Computed values

AM05 run on SnGeSi10 (Pmm2) finished: calculated largest spacing between adjacent energy levels near the Fermi level = 0.201 eV, calculated energy of the lowest unoccupied state relative to the highest occupied state = 0.201 eV